crystal & symmetry & system & theory & remark & result \\
\hline
MgCdSe$_{2}$ & No. 156 & antimony at the selenium position (next to 3 Cd and 1 Mg), 1 of 18 replaced & HSE & - & calculated widest gap near the Fermi level 1.067 eV; calculated gap between filled and empty levels 0.468 eV; net spin moment of the cell 1 μB; largest spin moment on one atom 0.271 μB \\
Zr$_{3}$CN & No. 161 & oxygen at the carbon position, 1 of 6 replaced & GGA-PBE & - & density of states within about 0.4 eV of the Fermi level 0.574 states/eV per atom \\
ScCu3In2O6 & C2/m & neutral Sc-on-In antisite, 36-atom cell, from the pure elements & r²SCAN & doubtful: it includes the strain energy of another functional's geometry & formation energy -5.1 eV \\
CdZn$_{2}$O$_{3}$ & No. 36 & neutral oxygen vacancy (site 2 of 3), 24 atoms per supercell, pure elements as reference & r²SCAN & - & formation energy 3.3 eV \\